DFT results

Compound	Symmetry	Case	Functional	Remark	Result
Pb7MnGa16Te16Se16	C2	-	HSEsol	the magnetic order is undecided	max. atomic moment 4.51 μ_B; μ0M 0.04 T
ordered Mg₀.₂Zn₀.₈Te	P3m1, trigonal	arsenic at the tellurium position	the study of a defect (r²SCAN+rVV10, against HSE06's band edges, with one trapped carrier's self-interaction removed)	-	mid-gap defect formation energy in the most favourable chemical-potential limit 0.22 eV
magnesium zirconium nitride MgZr₃N₄	I4/mmm, tetragonal	-	r2SCAN	-	shear modulus 173 GPa; modulus of elasticity 419 GPa
Au₅Al₄ intermetallic	Immm, orthorhombic	-	r2SCAN	-	B0 127 GPa
Ga₄GeSb₂Te (102) surface	I-4, tetragonal	against: water	band alignment (HSE06, as a correction to r²SCAN+rVV10)	-	HSE06 driving force for photocatalytic H₂ evolution at pH 7 0.27 eV; HSE06 driving force for water oxidation at pH 7 -0.45 eV; min(HER margin, OER margin) at pH = 7 from HSE06 -0.45 eV
La₇InAl₇ZrO₂₄	Cm, monoclinic	-	r²SCANh	-	computed energy band gap 2.01 eV
lead protactinium nitride PbPa₁₅N₁₆	Im-3m, cubic	-	PBEsol	-	net magnetic moment μ 0.00 μB/atom
monoclinic silver dimolybdate	P2₁/c, monoclinic	-	r2SCAN	-	net magnetic moment μ 0.00 μB/atom
magnesium germanium arsenide	I-42d, tetragonal	antimony at the germanium position	the study of a defect (r²SCAN, against HSE06's band edges)	-	mid-gap defect formation energy in the most favourable chemical-potential limit 0.76 eV
PuPt₅ intermetallic	P6/mmm, hexagonal	-	r2SCAN	-	volume 18.3 A^3/atom
niobium silicide Nb₅Si₄	P4₁2₁2, tetragonal	face: (1 1 0), rich: Si	r2SCAN	-	surface energy of the most stable (110) termination in the Si-rich limit 1.74 J m-2
LaNi₃Cu₂ intermetallic	P6/mmm, hexagonal	(11-21)-oriented surface, non-spin-polarized	PBEsol	-	surface energy per unit area 1.75 J m-2
yttrium rhodium arsenide Y₁₆Rh₁₅As	Fm-3m, cubic	(331)-oriented surface	r2SCAN	-	surface energy per unit area 1.39 J m-2
Y₂ReAl₃ intermetallic	R-3m, rhombohedral	-	r²SCAN+rVV10	-	net magnetic moment μ 0.00 μB/atom
silver aluminum rhodium oxide Ag₈Al₇RhO₁₆	P-3m1, trigonal	-	r²SCANh	-	ρ_calc 6.57 g/cm^3; signed distance to the hull of all other phases (positive above) 2 meV per atom
L21 Ni₂CuSb	-	-	r2SCAN	-	E_form -0.06 eV/atom